With an optimally tuned hybrid (PBE-based), we obtain for monoclinic MgLiNaSiTe₄ [No. 7] a tuned share of exact exchange at short range of 38.9 % and a spread of the Wannier function that it's tuned on of 2.96 Å².

Calculations on tetragonal ReW₄ [No. 87] with r2SCAN yield a shear modulus of 162 GPa and a Young's modulus of 419 GPa.